Calculated properties

According to PBEsol, the band of the rock of CH3 bonded to N (the 3rd highest in wavenumber of 3 such; 2 modes per cell) at the reacting site after the step SiMe3(NMe2) → SiMe3* + NMe2* on clean Si(100)-p(2×2) with buckled dimers (1.2 nm² cell) (remark: not checked against measurements; the product may have lower forms) has an infrared intensity (per cell, field normal to the surface) of 0.4 km/mol.
At the r2SCAN+rVV10 level, the band of the antisymmetric deformation of CH3 bonded to O (6 modes per cell) at the reacting site after the step O-H* + Hf(OMe)4 → O-Hf(OMe)3* + MeOH on HfO2(-111) (monoclinic, hydroxylated, terminal OH 2.3/nm², bridging OH 2.3/nm²) (1.3 nm² cell) (remark: not checked against measurements; the product may have lower forms) shows an infrared intensity (per cell, field normal to the surface) of 3.7 km/mol.
According to r2SCAN+rVV10, the band of the Si-N stretch of NH2 bonded to Si (mixed with the bend of NH bonded to two Si; motion of the slab's own bonds; one mode per cell) at the reacting site after the step N-H* + SiMe2(NMe2)2 → N-SiMe2(NMe2)* + HNMe2 on β-Si3N4(0001) with 6.0 NH2 and 6.0 NH per nm² (1.5 nm² cell) (remark: not checked against measurements; the product may have lower forms) has an infrared intensity (per cell, field normal to the surface) of 24 km/mol.
According to rev-vdW-DF2, the band of the rock of CH3 bonded to N (mixed with the antisymmetric deformation of CH3 bonded to N; the highest in wavenumber of 3 such; one mode per cell) at the reacting site after the step SiMe3(NMe2) → SiMe3* + NMe2* on pristine α-Al2O3(0001) (1.4 nm² cell) (remark: not checked against measurements; the product may have lower forms) has an infrared intensity (per cell, field normal to the surface) of 23 km/mol.